{"formula": "Ac1 Pt1 Sb1", "sg": "P6_3mc, no. 186", "xc": "r2SCAN+rVV10", "heat of formation [eV atom⁻¹]": -1.2}
{"formula": "Li2 Mn1 O4 Sn1", "sg": "P2/c, no. 13", "xc": "r2SCAN+U", "heat of formation [eV atom⁻¹]": -2.1}
{"formula": "Al1 Br10 K3 Zr1", "sg": "P1, no. 1", "xc": "r²SCAN", "heat of formation [eV atom⁻¹]": -1.7}
{"formula": "KHg2In", "sg": "Fm-3m", "xc": "r²SCAN", "heat of formation [eV atom⁻¹]": -0.2}
{"formula": "H4Si6CO12", "sg": "R-3m", "xc": "r²SCAN", "heat of formation [eV atom⁻¹]": -2.4}
{"formula": "BaSr2RhO5", "sg": "Immm", "xc": "r²SCAN", "heat of formation [eV atom⁻¹]": -2.4}
{"formula": "Ce1 Co3 Mn2 P3", "sg": "Cmcm, no. 63", "xc": "PBE", "heat of formation [eV atom⁻¹]": -0.7}
{"formula": "RbAlH2", "sg": "Pnma", "xc": "r²SCAN", "heat of formation [eV atom⁻¹]": -0.2}